- Cs4TcSiS6 (P1, triclinic): r2SCAN+rVV10 shifted to the HSE06 gap computed onset above band gap 0.10 eV, onset of direct absorption at 10 per μm 2.50 eV, direct absorption at 589 nm 1.6 per μm, efficiency of an ideal solar cell 0.5 μm thick by direct absorption 17.1 %
- CsTlNbBr6 (C2/c, monoclinic): r2SCAN+rVV10 shifted to the HSE06 gap computed onset above band gap 0.15 eV, onset of direct absorption at 10 per μm 3.27 eV, direct absorption at 589 nm 0.00 per μm, efficiency of an ideal solar cell 0.5 μm thick by direct absorption 11.4 %
- LaGdCu2O2Se2 (P4mm, tetragonal): r2SCAN shifted to the HSE06 gap computed onset above band gap 0.06 eV, onset of direct absorption at 10 per μm 3.04 eV, direct absorption at 589 nm 0.00 per μm, efficiency of an ideal solar cell 0.5 μm thick by direct absorption 12.2 %
- RbCuZrSe2S (Cmcm): r2SCAN shifted to the HSE06 gap computed onset above band gap 0.04 eV, onset of direct absorption at 10 per μm 2.18 eV, direct absorption at 589 nm 8.4 per μm, efficiency of an ideal solar cell 0.5 μm thick by direct absorption 31.6 %
- Rb6Cu2O5 (Cm, monoclinic): r2SCAN shifted to the HSE06 gap computed onset above band gap 0.00 eV, onset of direct absorption at 10 per μm 2.80 eV, direct absorption at 589 nm 0.00 per μm, efficiency of an ideal solar cell 0.5 μm thick by direct absorption 7.6 %
- Cs5NaAs2 (P63/mmc): r2SCAN+rVV10 shifted to the HSE06 gap computed onset above band gap 0.42 eV, onset of direct absorption at 10 per μm 1.51 eV, direct absorption at 589 nm 13 per μm, efficiency of an ideal solar cell 0.5 μm thick by direct absorption 11.2 %
- NaRuO3 (R-3, rhombohedral): r2SCAN shifted to the HSE06 gap computed onset above band gap 0.07 eV, onset of direct absorption at 10 per μm 2.73 eV, direct absorption at 589 nm 0.00 per μm, efficiency of an ideal solar cell 0.5 μm thick by direct absorption 14.5 %
- RbLiUSe3 (Cmcm, orthorhombic): r2SCAN+rVV10 shifted to the HSE06 gap computed onset above band gap 0.12 eV, onset of direct absorption at 10 per μm 2.74 eV, direct absorption at 589 nm 0.00 per μm, efficiency of an ideal solar cell 0.5 μm thick by direct absorption 9.2 %
- Li2CaIrCl8 (P-1, triclinic): r2SCAN+rVV10 shifted to the HSE06 gap computed onset above band gap 0.05 eV, onset of direct absorption at 10 per μm 1.70 eV
- LiAuI6 (P-1, triclinic): r2SCAN+rVV10 shifted to the HSE06 gap computed onset above band gap 0.02 eV, onset of direct absorption at 10 per μm 1.61 eV, direct absorption at 589 nm 35 per μm, efficiency of an ideal solar cell 0.5 μm thick by direct absorption 31.9 %
- RbMnBi (P4/nmm): r2SCAN+rVV10 shifted to the HSE06 gap computed onset above band gap 0.09 eV, onset of direct absorption at 10 per μm 2.01 eV, direct absorption at 589 nm 17 per μm, efficiency of an ideal solar cell 0.5 μm thick by direct absorption 29.4 %
- PbBi4S7 (Cm, monoclinic): r2SCAN+rVV10 shifted to the HSE06 gap computed onset above band gap 0.35 eV, onset of direct absorption at 10 per μm 2.28 eV, direct absorption at 589 nm 2.7 per μm, efficiency of an ideal solar cell 0.5 μm thick by direct absorption 23.9 %
- Rb2K2CdAs2 (R-3m, rhombohedral): r2SCAN+rVV10 shifted to the HSE06 gap computed onset above band gap 0.70 eV, onset of direct absorption at 10 per μm 2.52 eV, direct absorption at 589 nm 3.4 per μm, efficiency of an ideal solar cell 0.5 μm thick by direct absorption 15.9 %
- MgZnTe2 (Pmn2_1, orthorhombic): r2SCAN+rVV10 shifted to the HSE06 gap computed onset above band gap 0.06 eV, onset of direct absorption at 10 per μm 3.47 eV, direct absorption at 589 nm 0.00 per μm, efficiency of an ideal solar cell 0.5 μm thick by direct absorption 7.8 %
- ZnSnSbP (I2_12_12_1, orthorhombic): r2SCAN+rVV10 shifted to the HSE06 gap computed onset above band gap 0.18 eV, onset of direct absorption at 10 per μm 1.72 eV, direct absorption at 589 nm 30 per μm, efficiency of an ideal solar cell 0.5 μm thick by direct absorption 13.8 %
- MgIn2Te4 (I-42m): r2SCAN+rVV10 shifted to the HSE06 gap computed onset above band gap 0.08 eV, onset of direct absorption at 10 per μm 2.51 eV, direct absorption at 589 nm 4.5 per μm, efficiency of an ideal solar cell 0.5 μm thick by direct absorption 28.1 %
- BaLaAgTeSe2 (Cmcm, orthorhombic): r2SCAN+rVV10 shifted to the HSE06 gap computed onset above band gap 0.64 eV, onset of direct absorption at 10 per μm 3.35 eV, direct absorption at 589 nm 0.061 per μm, efficiency of an ideal solar cell 0.5 μm thick by direct absorption 11.0 %
- Ba2CaP2 (P2_1/c, monoclinic): r2SCAN+rVV10 shifted to the HSE06 gap computed onset above band gap 0.13 eV, onset of direct absorption at 10 per μm 2.51 eV, direct absorption at 589 nm 0.00 per μm, efficiency of an ideal solar cell 0.5 μm thick by direct absorption 16.0 %
- LaAuTe2 (P-421m): r2SCAN+rVV10 shifted to the HSE06 gap computed onset above band gap 0.14 eV, onset of direct absorption at 10 per μm 2.10 eV, direct absorption at 589 nm 10 per μm, efficiency of an ideal solar cell 0.5 μm thick by direct absorption 26.4 %
- SrGdCuTe2S (Cmcm, orthorhombic): r2SCAN+rVV10 shifted to the HSE06 gap computed onset above band gap 0.59 eV, onset of direct absorption at 10 per μm 2.69 eV, direct absorption at 589 nm 3.3 per μm, efficiency of an ideal solar cell 0.5 μm thick by direct absorption 16.4 %
- K3Cu3Th2S7 (Cmcm, orthorhombic): r2SCAN shifted to the HSE06 gap computed onset above band gap 0.56 eV, onset of direct absorption at 10 per μm 3.66 eV, direct absorption at 589 nm 0.00 per μm, efficiency of an ideal solar cell 0.5 μm thick by direct absorption 6.9 %
- CsZnUTe3 (Cmcm, orthorhombic): r2SCAN+rVV10 shifted to the HSE06 gap computed onset above band gap 0.00 eV, onset of direct absorption at 10 per μm 2.12 eV, direct absorption at 589 nm 9.3 per μm, efficiency of an ideal solar cell 0.5 μm thick by direct absorption 32.7 %
- RaCuScS3 (Cmcm, orthorhombic): r2SCAN shifted to the HSE06 gap computed onset above band gap 0.64 eV, onset of direct absorption at 10 per μm 3.17 eV, direct absorption at 589 nm 0.12 per μm, efficiency of an ideal solar cell 0.5 μm thick by direct absorption 11.3 %
- CCPSe (C2, monoclinic): r2SCAN+rVV10 shifted to the HSE06 gap computed onset above band gap 0.21 eV, onset of direct absorption at 10 per μm 1.72 eV, direct absorption at 589 nm 44 per μm, efficiency of an ideal solar cell 0.5 μm thick by direct absorption 25.6 %
- caesium tetrachlorocuprate (Pnma, orthorhombic): r2SCAN+rVV10 shifted to the HSE06 gap computed onset above band gap 0.04 eV, onset of direct absorption at 10 per μm 2.66 eV, direct absorption at 589 nm 0.00 per μm, efficiency of an ideal solar cell 0.5 μm thick by direct absorption 9.9 %
- CaAuScS3 (Cmcm, orthorhombic): r2SCAN shifted to the HSE06 gap computed onset above band gap 0.67 eV, onset of direct absorption at 10 per μm 3.47 eV, direct absorption at 589 nm 0.00 per μm, efficiency of an ideal solar cell 0.5 μm thick by direct absorption 3.0 %
- Rb2HoBiSe4 (P2/m): r2SCAN+rVV10 shifted to the HSE06 gap (remark: 4f levels left out) computed onset above band gap 0.31 eV, onset of direct absorption at 10 per μm 3.19 eV, direct absorption at 589 nm 0.00 per μm, efficiency of an ideal solar cell 0.5 μm thick by direct absorption 7.9 %
- RbUPuO6 (C2/m, monoclinic): r2SCAN shifted to the HSE06 gap computed onset above band gap 0.15 eV, onset of direct absorption at 10 per μm 3.38 eV, direct absorption at 589 nm 0.00 per μm, efficiency of an ideal solar cell 0.5 μm thick by direct absorption 8.4 %
- Ba2Cu2PtO6 (R-3m, rhombohedral): r2SCAN shifted to the HSE06 gap computed onset above band gap 0.11 eV, onset of direct absorption at 10 per μm 2.32 eV, direct absorption at 589 nm 0.00 per μm, efficiency of an ideal solar cell 0.5 μm thick by direct absorption 17.2 %
- Fr3NbF7 (Cm): r2SCAN shifted to the HSE06 gap computed onset above band gap 5.18 eV, onset of direct absorption at 10 per μm 7.82 eV, direct absorption at 589 nm 0.00 per μm, efficiency of an ideal solar cell 0.5 μm thick by direct absorption 0.9 %
- diindium pentatelluride(II) (C2/c, monoclinic): r2SCAN+rVV10 shifted to the HSE06 gap computed onset above band gap 0.30 eV, onset of direct absorption at 10 per μm 1.92 eV, direct absorption at 589 nm 27 per μm, efficiency of an ideal solar cell 0.5 μm thick by direct absorption 23.2 %
- Sr2BiIrO6 (R-3, rhombohedral): r2SCAN shifted to the HSE06 gap computed onset above band gap 0.09 eV, onset of direct absorption at 10 per μm 1.36 eV, direct absorption at 589 nm 47 per μm, efficiency of an ideal solar cell 0.5 μm thick by direct absorption 30.8 %